{"formula": "h-BN", "case": "uniaxially strained by +2% along [1-100], zero transverse strain", "xc": "DFT (LDA)", "remark": "doubtful", "direction-averaged hole mass mh (harmonic mean) [m_e]": 0.909}